DFT results

magnesium cadmium sulfide (MgCd₂S₃) in Cm was studied in PBEsol (remark: doubtful: it relaxed to a cell whose proportions differ from the given one's by over 8%), where its hole effective mass (harmonic mean over directions) equals 0.443 m0.

Within vdW-DF-cx, a 2D slab of ordered GeTe₀.₅Se₀.₅ in Pmc2₁ (thickness of 4 layers) (remark: doubtful: the gap is so narrow that the bands may be inverted) is found to have a hole effective mass (harmonic mean over directions) of 0.234 m0.

Within LDA, ordered In₀.₅Ga₀.₅Se in P6₃mc is found to have a hole effective mass (harmonic mean over directions) of 0.121 m0.

In2B3N5 in Imm2 was studied in PBEsol, where its hole effective mass (harmonic mean over directions) equals 0.759 m0, its modulus of rigidity (Hill average) equals 119.3 GPa, its Young's modulus (Voigt–Reuss–Hill average) equals 307.7 GPa, its ω_max(Γ) of the simulation cell equals 974.5 cm^-1, its Poisson's ratio (Hill) equals 0.289 and its longitudinal acoustic velocity (polycrystalline average) equals 8.057 km s⁻¹.

A 2D slab of AgSbBr₄ in P2/m (1L nanosheet) was studied in PBE+D3(BJ) (remark: doubtful), where its hole effective mass (harmonic mean over directions) equals 1.111 m0.

ordered Na₁.₅Li₀.₅CO₃ in Cm was studied in PBEsol (remark: doubtful), where its hole effective mass (harmonic mean over directions) equals 2.878 m0.

Within PBE, Ba2SrTi3O9 in P-3m1 (remark: doubtful) is found to have a hole effective mass (harmonic mean over directions) of 1.149 m0.

Within GLLB-SC, ordered Cd₀.₅Zn₀.₅Se₀.₃₇₅Te₀.₆₂₅ in Pm is found to have a hole effective mass (harmonic mean over directions) of 0.232 m0.